At the rev-vdW-DF2 level, a single Mo adatom on Si(100)-(2×1), with one OH and one H on each dimer, and every OH on the same side of the row (including any reaction with the surface) (remark: the same calculation in r2SCAN+rVV10 missed its lab check; an atom lies within the surface; it reacts with the surface, and a lower structure may well be missing) shows a binding energy relative to the free atom (positive = bound) of 3.51 eV. According to HSE06, the point defect Ga(As) in monoclinic As2Se3 (on the 4e site with 3 Se neighbours at a mean 2.42 Å) has a r_min(Ga–Se), charge state q = 0 of 2.39 angstrom and a displacement of Ga from the lattice site in charge state 0 of 0.55 angstrom. At the PBE0-D3(BJ) level, gaseous Nb(iBu)F4 shows a R(Nb-C), central atom-ligand of 2.129 angstrom, a minimum Nb-F distance from the central atom to a ligand of 1.845 angstrom, a max. Nb-F bond length (central atom to ligand) of 1.872 angstrom, a q_IAO of the central Nb of 2.02 e and a Bader charge of the central Nb atom of 2.86 e. According to binary-encounter-Bethe (BEB) theory on Hartree-Fock orbitals with an ωB97M-V threshold, gaseous Mo(C6H6)(CO)2 (name: (benzene)dicarbonylmolybdenum) (remark: not checked against measurements; Hartree-Fock's electronic state may differ from DFT's) has a maximum of the total ionization cross section σ_ion(E) for electron collisions of 23.8 Å² and an electron energy at the ionization cross section maximum of 77 eV. According to HSE06, monoclinic (P21/c) ZrO2 with Y on 3.12% of the cation sites, Sc on 3.12% of the cation sites and compensating vacancies on 1.56% of the O sites (stress-free, one quasi-random Zr30YScO63 cell) has a direction-averaged clamped-strain static permittivity of 19.0, a minimum principal value of the static relative permittivity tensor at fixed strain of 16.3, an ε2^S (static, ε1^S ≤ ε2^S ≤ ε3^S, principal values) of 19.7 and a largest eigenvalue of the static dielectric tensor at fixed strain of 21.1. At the PBEsol on r²SCAN+rVV10 geometries level, CaHfO3 in its perovskite form ((001) film at -2% biaxial strain, space group P21/m, pseudocubic axes a ≤ b) (remark: not checked against measurements) shows an average Born effective charge of Ca along the a axis of 2.44 e, an average Born effective charge of Ca along the b axis of 2.34 e, a mean cc component of the Born effective charge tensor of Ca of 2.47 e, an average Born effective charge of Hf along the a axis of 5.68 e, an average Born effective charge of Hf along the b axis of 5.56 e and a mean cc component of the Born effective charge tensor of Hf of 5.57 e. At the r²SCAN level, a Ga atom (bonded to 4 O and 1 H; to 5 O without the defect; 2.02 Å from the defect) at an O vacancy holding one H (charge -1; as H on metal; the missing O was bonded to 1 In, 1 Ga and 2 Zn; nearest metals In at 1.7 Å, In at 2.1 Å, Zn at 2.2 Å, Ga at 2.7 Å and Zn at 3.2 Å) in a-In–Ga–Zn–O with cation ratio In:Ga:Zn = 1:1:2 (remark: such values missed their lab check; a learned potential made the glass; metals trap two of the electrons, and in HSE06 such forms are almost never as stable as charge +1; includes a lasting rearrangement of the glass) shows a quadrupole interaction constant C_Q of the ⁷¹Ga nucleus of -28.6 MHz and a η (EFG) of 0.89. According to RPBE on rescaled r²SCAN geometries (VASP), Pt on Al's site at the intrinsic stacking fault on (111) in Al (Fm-3m) (relative to its site in the bulk) (remark: not checked against measurements) has a segregation energy in a hexagonally stacked layer 1.2 Å from the fault centre of 0.054 eV, an E_site at d = 3.5 Å from the fault center (cubic layer) of 0.089 eV and an E_site at d = 5.8 Å from the fault center (cubic layer) of -0.064 eV.